CdHgTe2 (P3m1), (11-20) surface, 6.9 Å film by optB86b-vdW => electron affinity 4.02 eV